LAK on r2SCAN geometries run on amorphous indium gallium zinc oxide with an atomic ratio of In:Ga:Zn = 3:2:1, Ga atom (bonded to 4 O at 1.80 to 1.91 Å), defect-free, melt-quenched sample 8 (remark: such values missed their lab check; a learned potential made the glass) finished: ⁷¹Ga C_Q = 20.8 MHz
r2SCAN-D4/SMD//B3LYP-D4 run on rupture of the B–O bond of B(OH)F-OSi(OH)3 (a molecular model of borosilicate glass) by the H2PO4⁻ anion in water, with 3 extra explicit water molecules and 1 M etchant, via an associative route other than the lowest route identified (remark: this method missed its lab check; rough, as a constrained structure stands in for a saddle) finished: overall free-energy barrier ΔG‡ (25 °C, largest climb from the reactants or any earlier minimum) = 40.5 kJ mol⁻¹
HSE06//r2SCAN+rVV10 run on initially bare rutile GeO2(110), after replacing 3.7 O per nm² by 2 Br each, removal of one surface atom as GeBr4(g), 1.07 nm² cell (remark: not checked against measurements; a rebuilt layer, which a real surface needn't reach; an upper bound; sensitive to the slab's thickness; this coverage is unstable against its neighbours, or a lower structure was missed) finished: energy cost of removal at the easiest site found, with any ligands abstracted from the surface = -0.06 eV
ωB97M-V//ωB97X-D3(BJ) run on gaseous TePh2, name: diphenyltellurium finished: cation energy change on optimisation from the neutral molecule's geometry = -0.12 eV